DFT results

According to PBEsol, orthorhombic Al2InAs3 (space group Cmc2_1) ([001] axis strained uniaxially by +1.5%) has a strain energy per atom of 1.972 meV/atom and a uniaxial stress σ (positive in tension) of 1.789 GPa.
According to r²SCAN+rVV10, CaSnCl4 (space group C2/m) (+3.6% biaxial strain in the (100) plane) has a strain energy per atom of 10.27 meV/atom and a direction-averaged in-plane stress σip (positive for tension) of 1.670 GPa.
At the MACE-MPA-0 (machine-learned potential) level, LiCdInSe3 (space group Cm) (+2% biaxial strain in the (010) plane) shows a strain energy per atom of 4.009 meV/atom and a direction-averaged in-plane stress σip (positive for tension) of 1.128 GPa.
According to PBEsol, orthorhombic Pb4SnSe2Te3 (space group Imm2) (+1.5% isotropic strain within the (010) plane) has a strain energy per atom of 5.603 meV/atom and a direction-averaged in-plane stress σip (positive for tension) of 1.873 GPa.
According to PET-OMat-S (machine-learned potential), tetragonal Hf8NiCo3 (space group P4/mmm) (+0.75% isotropic strain within the (001) plane) has a strain energy per atom of 1.047 meV/atom and a direction-averaged in-plane stress σip (positive for tension) of 1.267 GPa.
At the MACE-MPA-0 (machine-learned potential) level, CrRhPd6 (space group P4/mmm) (-3% biaxial strain in the (110) plane) shows a strain energy per atom of 16.84 meV/atom and a direction-averaged in-plane stress σip (positive for tension) of -6.441 GPa.
According to PBEsol, FeRu3Al12 (space group Amm2) (-2.25% biaxial strain in the (001) plane, other dimensions held) has a strain energy per atom of 15.65 meV/atom and a direction-averaged in-plane stress σip (positive for tension) of -6.893 GPa.
At the PET-OMat-S (machine-learned potential) level, a sheet of CrOCl (uniaxial strain εyy = +1%, y in-plane and ⊥ shortest lattice vector) shows a strain energy per atom of 1.080 meV/atom and a σ2D (uniaxial, tensile positive) of 1.575 N/m.
According to MACE-MPA-0 (machine-learned potential), tetragonal VCr2Mn3 (space group P4/mmm) (applied [001]–[110] shear of +3.38%) has a strain energy per atom of 3.468 meV/atom and a shear stress component of 2.801 GPa.
At the vdW-DF-cx level, L10 TiIr (ε = -2.4% along [001], all other strain components zero) (remark: doubtful) shows a strain energy per atom of 10.53 meV/atom.
At the vdW-DF2 level, monoclinic Sr3Mg2P4 (space group C2/m) (+1% isotropic strain within the (100) plane) shows a strain energy per atom of 1.525 meV/atom and a direction-averaged in-plane stress σip (positive for tension) of 0.967 GPa.
According to rev-vdW-DF2, trigonal Sb4S3Se2Te (space group P3m1) ([1-100] axis strained uniaxially by -0.75%) has a strain energy per atom of 0.323 meV/atom and a uniaxial stress σ (positive in tension) of -0.494 GPa.